DFT results

rock-salt hafnium mononitride, (111)-plane biaxial strain: +2% by PET-OMat-S (machine-learned potential) -> energy relative to the unstrained cell 11.50 meV/atom, mean in-plane stress, positive in tension 7.855 GPa
NaRa₂O₆Br in Fm3̄m, (001)-plane biaxial strain: -1.5% by GGA-PBEsol -> volume 14.1 Å³ per atom
CdNbPd₂ in P4/mmm by HSE -> lowest optical phonon at the zone centre (negative if imaginary) 99.18 cm⁻¹
Hg₃Be₂Se₅ in R3m by r²SCAN (remark: without LO-TO splitting) -> top optical phonon 556 cm⁻¹
Sr2PdCu in R3m by PET-MAD-S 1.6 (machine-learned potential) -> volume 32.3 Å³ per atom
SrMgPtGe2 in I-4m2, +2.25% biaxial strain in the (001) plane, other dimensions held by GGA-PBEsol (remark: without LO-TO splitting) -> top optical phonon 273 cm⁻¹
MgVO2 in C2/m, -1% uniaxial strain along [100] by HSE -> longest distance from Mg to its first shell of neighbours 2.103 Å, mean transverse strain 0.214 %
YRuIrGa₂ in I4̄m2 by GGA-PBEsol -> resistivity at 300 K 71.1 μΩ cm
TiCu₅ in F4̄3m by LDA -> energy of formation -0.02 eV per atom
Zn₅S₄Se in I4̄ by r²SCAN -> lowest optical phonon at the zone centre (negative if imaginary) 90.98 cm⁻¹, mean lattice thermal conductivity at 300 K 23.51 W/(m K), lattice thermal conductivity across the c axis at 300 K 23.97 W/(m K), lattice thermal conductivity along the c axis at 300 K 22.59 W/(m K), mean lattice thermal conductivity at 300 K with a single isotope of each element 25.17 W/(m K)
MoCu₂ in P4/mmm by GGA-PBEsol -> volume 16.7 Å³ per atom
brookite (titania), uniaxially strained by +1.6% along [001] by GGA-PBEsol (remark: without LO-TO splitting) -> top optical phonon 832 cm⁻¹ [measured: unstrained TiO2 (rutile, P42/mnm): highest zone-centre phonon 24.78 THz (B2g mode, Raman scattering)]
KS8 in I4/mmm by MACE-MPA-0 (machine-learned potential) -> energy of formation -0.16 eV per atom
InAl3Se4 in P63mc, at 4.5 GPa by rVV10 -> calculated smallest direct gap 1.343 eV
CsZn₄P₂As in P4/mmm by r2SCAN+rVV10 (remark: doubtful: it includes the strain energy of another functional's geometry) -> energy of formation -0.39 eV per atom
CsRbCdZnF6 in F-43m by GGA-PBEsol -> shear modulus (Hill average) 30.37 GPa, Young's modulus (Hill average) 79.58 GPa, highest zone-centre vibration of the computed cell 468.3 cm⁻¹, energy of mixing from Rb2CdZnF6 and Cs2CdZnF6 in the Fm-3m structure 1.930 meV/atom, Poisson's ratio (Hill average) 0.310, longitudinal speed of sound in a polycrystal 4.532 km/s
NiCoAl in Cmcm by PET-OMat-S (machine-learned potential) -> shear modulus (Hill average) 60.01 GPa, Young's modulus (Hill average) 160.7 GPa, Poisson's ratio (Hill average) 0.339, longitudinal speed of sound in a polycrystal 5.985 km/s, transverse speed of sound in a polycrystal 2.954 km/s, elastic Debye temperature 435.6 K
Cd₃Mn₂SeTe₄ in I4̄m2 by r2SCAN+rVV10 (remark: not the ground state) -> energy of formation -0.58 eV per atom
AgCuHgSiSe₄ in I4̄ by r²SCAN (remark: doubtful) -> lattice thermal conductivity across the c axis at 300 K 0.772 W/(m K)
TiCo₄Pt in F4̄3m by r2SCAN+SOC (remark: doubtful) -> net moment 1.06 μB per atom
TiZn₂Al in P4/mmm by HISS+SOC -> density of states within about 0.2 eV of the Fermi level 0.285 states/eV per atom, mean Fermi velocity 6.916 10⁵ m/s
beta″-MgAl₃, cell parameters taken from MgGa₃ by GGA-PBEsol (remark: doubtful) -> mean Fermi velocity 12.68 10⁵ m/s
Be₂SnGeP₂As₂ in C2 by r²SCAN -> hole mass (harmonic mean over directions) 0.209 m_e, highest zone-centre vibration of the computed cell 566.4 cm⁻¹, energy of mixing from BeSnPAs and BeGePAs in the I212121 structure 11.52 meV/atom
MgZnAl in I4mm by GGA-PBEsol -> density of states within about 0.2 eV of the Fermi level 0.317 states/eV per atom, mean Fermi velocity 11.98 10⁵ m/s, shear modulus (Hill average) 28.65 GPa, Young's modulus (Hill average) 74.79 GPa, elastic constant C11 100.3 GPa, elastic constant C12 45.42 GPa
PbHg₂ZnTe₄ in P4̄m2 by r²SCAN -> energy of formation -0.27 eV per atom
Si₃Ge₂Sn in I4̄m2, uniaxially strained by -2.4% along [001] by PBEsol on HSE06 bands + spin-orbit coupling -> hole mobility at 300 K (mean over directions) 2288 cm²/(V s), hole mobility at 300 K (along the stress) 2097 cm²/(V s), hole mobility at 300 K (across the stress, on average) 2383 cm²/(V s)
TaRh₂Ga in P4/mmm by SOGGA -> calculated band gap 0.00 eV
CdSnS3 in R-3, on the lattice of ZnSnS3 by HSE06+D3(BJ) -> lowest optical phonon at the zone centre (negative if imaginary) 49.17 cm⁻¹
LaReSi₂ in Cmcm by HSE -> density of states within about 0.2 eV of the Fermi level 0.342 states/eV per atom
KLuO₂ in P6₃/mmc by r²SCAN -> mean lattice thermal conductivity at 300 K 11.43 W/(m K), lattice thermal conductivity across the c axis at 300 K 14.81 W/(m K), lattice thermal conductivity along the c axis at 300 K 4.688 W/(m K), mean lattice thermal conductivity at 300 K with a single isotope of each element 11.52 W/(m K)
Mg₂ZnTe₃ in Cc by HSE -> mean distance from the Te site to its 4 nearest neighbours 2.755 Å
NiAs-type scandium monotelluride by LDA -> density of states within about 0.2 eV of the Fermi level 0.779 states/eV per atom